DFT results

TlTmS$_{2}$ (R$\bar{3}$m, #166), electrons as charge carriers by hybrid DFT (HSE06) => S (600 K, doping 1e+18 cm⁻³) -651 uV/K, S (600 K, doping 1e+19 cm⁻³) -453 uV/K, S (600 K, doping 1e+20 cm⁻³) -258 uV/K, S (600 K, doping 1e+21 cm⁻³) -92 uV/K
CuAu-ordered copper aluminum diselenide, p-type carriers by HSE06 + spin-orbit coupling => S (600 K, doping 1e+18 cm⁻³) 611 uV/K, S (600 K, doping 1e+19 cm⁻³) 415 uV/K, S (600 K, doping 1e+20 cm⁻³) 237 uV/K, S (600 K, doping 1e+21 cm⁻³) 99 uV/K
calcium hexafluoroarsenate (P$\bar{4}$m2, #115), electrons as charge carriers by r²SCAN + spin-orbit coupling => S (600 K, doping 1e+18 cm⁻³) -562 uV/K, S (600 K, doping 1e+19 cm⁻³) -365 uV/K, S (600 K, doping 1e+20 cm⁻³) -179 uV/K, S (600 K, doping 1e+21 cm⁻³) -49 uV/K
BaAg$_{2}$SnSeS$_{3}$ (P1, #1), p-type carriers by r²SCAN + spin-orbit coupling (remark: The undoped crystal's own electrons and holes change the coefficient by 10 μV/K or more up to 10¹⁸ per cm³ at 900 K, and the second set's often at heavier doping and lower temperature too. Those values hang on the gap, and on giving electrons and holes the same relaxation time. r2SCAN usually makes a gap too narrow. HSE06 gives these bands a gap of 1.21 eV) => S (600 K, doping 1e+18 cm⁻³) 487 uV/K, S (600 K, doping 1e+19 cm⁻³) 293 uV/K, S (600 K, doping 1e+20 cm⁻³) 122 uV/K
Al$_{2}$SiTe (I$\bar{4}$2d, #122), p-type carriers by r²SCAN + spin-orbit coupling (remark: The undoped crystal's own electrons and holes change the coefficient by 10 μV/K or more up to 10¹⁸ per cm³ at 900 K, and the second set's often at heavier doping and lower temperature too. Those values hang on the gap, and on giving electrons and holes the same relaxation time. r2SCAN usually makes a gap too narrow. HSE06 gives these bands a gap of 1.45 eV) => S (600 K, doping 1e+18 cm⁻³) 602 uV/K, S (600 K, doping 1e+19 cm⁻³) 407 uV/K, S (600 K, doping 1e+20 cm⁻³) 229 uV/K, S (600 K, doping 1e+21 cm⁻³) 95 uV/K
In4SeS3 (Pmn21), holes by r²SCAN + spin-orbit coupling (remark: The undoped crystal's own electrons and holes change the coefficient by 10 μV/K or more up to 10¹⁸ per cm³ at 900 K, and the second set's often at heavier doping and lower temperature too. Those values hang on the gap, and on giving electrons and holes the same relaxation time. r2SCAN usually makes a gap too narrow. HSE06 gives these bands a gap of 1.48 eV) => S (600 K, doping 1e+18 cm⁻³) 705 uV/K, S (600 K, doping 1e+19 cm⁻³) 507 uV/K, S (600 K, doping 1e+20 cm⁻³) 311 uV/K, S (600 K, doping 1e+21 cm⁻³) 126 uV/K
PbMgF$_{6}$ (R$\bar{3}$, #148), p-type carriers by r²SCAN + spin-orbit coupling (remark: The holes are so heavy that they may hop rather than move in bands, which the calculation assumes) => S (600 K, doping 1e+18 cm⁻³) 903 uV/K, S (600 K, doping 1e+19 cm⁻³) 704 uV/K, S (600 K, doping 1e+20 cm⁻³) 506 uV/K, S (600 K, doping 1e+21 cm⁻³) 308 uV/K
AlSiSe (R$\bar{3}$m, #166), electrons as charge carriers by r²SCAN + spin-orbit coupling => S (600 K, doping 1e+18 cm⁻³) -630 uV/K, S (600 K, doping 1e+19 cm⁻³) -432 uV/K, S (600 K, doping 1e+20 cm⁻³) -238 uV/K, S (600 K, doping 1e+21 cm⁻³) -77 uV/K
Be4TeO7 (F-43m), electrons by HSE06 + spin-orbit coupling => S (600 K, doping 1e+18 cm⁻³) -443 uV/K, S (600 K, doping 1e+19 cm⁻³) -250 uV/K, S (600 K, doping 1e+20 cm⁻³) -91 uV/K
tungsten diselenide (P6$_{3}$mc, #186), p-type carriers by HSE06 + spin-orbit coupling => S (600 K, doping 1e+18 cm⁻³) 619 uV/K, S (600 K, doping 1e+19 cm⁻³) 421 uV/K, S (600 K, doping 1e+20 cm⁻³) 231 uV/K, S (600 K, doping 1e+21 cm⁻³) 66 uV/K
BeSiSb2 (I-42d), holes by HSE06 + spin-orbit coupling => S (600 K, doping 1e+18 cm⁻³) 493 uV/K, S (600 K, doping 1e+19 cm⁻³) 300 uV/K, S (600 K, doping 1e+20 cm⁻³) 134 uV/K
hexagonal zinc telluride (P6$_{3}$mc, #186), electrons as charge carriers by r²SCAN + spin-orbit coupling => S (600 K, doping 1e+18 cm⁻³) -392 uV/K, S (600 K, doping 1e+19 cm⁻³) -230 uV/K, S (600 K, doping 1e+20 cm⁻³) -146 uV/K, S (600 K, doping 1e+21 cm⁻³) -96 uV/K
BaAg$_{2}$SiTe$_{3}$S (Cm, #8), electrons as charge carriers by r²SCAN + spin-orbit coupling (remark: The undoped crystal's own electrons and holes change the coefficient by 10 μV/K or more up to 10¹⁸ per cm³ at 900 K, and the second set's often at heavier doping and lower temperature too. Those values hang on the gap, and on giving electrons and holes the same relaxation time. r2SCAN usually makes a gap too narrow. HSE06 gives these bands a gap of 1.28 eV) => S (600 K, doping 1e+18 cm⁻³) -516 uV/K, S (600 K, doping 1e+19 cm⁻³) -322 uV/K, S (600 K, doping 1e+20 cm⁻³) -154 uV/K, S (600 K, doping 1e+21 cm⁻³) -56 uV/K
CuBSeS (I212121), electrons by r²SCAN + spin-orbit coupling => S (600 K, doping 1e+18 cm⁻³) -574 uV/K, S (600 K, doping 1e+19 cm⁻³) -376 uV/K, S (600 K, doping 1e+20 cm⁻³) -189 uV/K, S (600 K, doping 1e+21 cm⁻³) -61 uV/K
Ba$_{2}$Cu$_{2}$TeSF$_{2}$ (P4mm, #99), electrons as charge carriers by r²SCAN + spin-orbit coupling => S (600 K, doping 1e+18 cm⁻³) -500 uV/K, S (600 K, doping 1e+19 cm⁻³) -304 uV/K, S (600 K, doping 1e+20 cm⁻³) -130 uV/K, S (600 K, doping 1e+21 cm⁻³) -75 uV/K
Ga$_{2}$Ge$_{2}$O$_{7}$ (P2$_{1}$/c, #14), electrons as charge carriers by r²SCAN + spin-orbit coupling => S (600 K, doping 1e+18 cm⁻³) -435 uV/K, S (600 K, doping 1e+19 cm⁻³) -242 uV/K, S (600 K, doping 1e+20 cm⁻³) -87 uV/K
Nb$_{3}$S$_{5}$ (P1, #1), electrons as charge carriers by r²SCAN + spin-orbit coupling (remark: The undoped crystal's own electrons and holes change the coefficient by 10 μV/K or more up to 10²¹ per cm³ at 300 K, up to 10²¹ at 600 K and up to 10²¹ at 900 K, and the second set's often at heavier doping and lower temperature too. Those values, of which some even have their sign reversed, hang on the overlap, and on giving electrons and holes the same relaxation time. r2SCAN can close a real gap. HSE06 gives these bands no gap) => S (600 K, doping 1e+18 cm⁻³) 64 uV/K, S (600 K, doping 1e+19 cm⁻³) 64 uV/K, S (600 K, doping 1e+20 cm⁻³) 55 uV/K, S (600 K, doping 1e+21 cm⁻³) -16 uV/K
fergusonite LuNbO4 (C2/c), electrons by r²SCAN + spin-orbit coupling => S (600 K, doping 1e+18 cm⁻³) -794 uV/K, S (600 K, doping 1e+19 cm⁻³) -596 uV/K, S (600 K, doping 1e+20 cm⁻³) -399 uV/K, S (600 K, doping 1e+21 cm⁻³) -210 uV/K
ErSeI (Pmmn, #59), p-type carriers by r²SCAN + spin-orbit coupling => S (600 K, doping 1e+18 cm⁻³) 599 uV/K, S (600 K, doping 1e+19 cm⁻³) 405 uV/K, S (600 K, doping 1e+20 cm⁻³) 234 uV/K, S (600 K, doping 1e+21 cm⁻³) 99 uV/K
AgAsSe$_{2}$ (R$\bar{3}$m, #166), p-type carriers by HSE06 + spin-orbit coupling => S (600 K, doping 1e+18 cm⁻³) 59 uV/K, S (600 K, doping 1e+19 cm⁻³) 418 uV/K, S (600 K, doping 1e+20 cm⁻³) 289 uV/K, S (600 K, doping 1e+21 cm⁻³) 118 uV/K
SbTeI (C2/m), electrons by r²SCAN + spin-orbit coupling (remark: The undoped crystal's own electrons and holes change the coefficient by 10 μV/K or more up to 10¹⁸ per cm³ at 900 K, and the second set's often at heavier doping and lower temperature too. Those values hang on the gap, and on giving electrons and holes the same relaxation time. r2SCAN usually makes a gap too narrow. HSE06 gives these bands a gap of 1.04 eV) => S (600 K, doping 1e+18 cm⁻³) -495 uV/K, S (600 K, doping 1e+19 cm⁻³) -300 uV/K, S (600 K, doping 1e+20 cm⁻³) -130 uV/K, S (600 K, doping 1e+21 cm⁻³) -45 uV/K
spinel MgGa2O4 (Fd-3m), electrons by r²SCAN + spin-orbit coupling => S (600 K, doping 1e+18 cm⁻³) -432 uV/K, S (600 K, doping 1e+19 cm⁻³) -240 uV/K, S (600 K, doping 1e+20 cm⁻³) -84 uV/K
LaCuSn (P6$_{3}$/mmc, #194), electrons as charge carriers by r²SCAN + spin-orbit coupling (remark: The undoped crystal's own electrons and holes change the coefficient by 10 μV/K or more up to 10²¹ per cm³ at 300 K, up to 10²¹ at 600 K and up to 10²¹ at 900 K, and the second set's often at heavier doping and lower temperature too. Those values hang on the overlap, and on giving electrons and holes the same relaxation time. r2SCAN can close a real gap. HSE06 gives these bands no gap) => S (600 K, doping 1e+18 cm⁻³) -20 uV/K, S (600 K, doping 1e+19 cm⁻³) -20 uV/K, S (600 K, doping 1e+20 cm⁻³) -21 uV/K, S (600 K, doping 1e+21 cm⁻³) -27 uV/K
Sr3Hf2TiO9 (P-3m1), electrons by HSE06 + spin-orbit coupling => S (600 K, doping 1e+18 cm⁻³) -682 uV/K, S (600 K, doping 1e+19 cm⁻³) -485 uV/K, S (600 K, doping 1e+20 cm⁻³) -293 uV/K, S (600 K, doping 1e+21 cm⁻³) -131 uV/K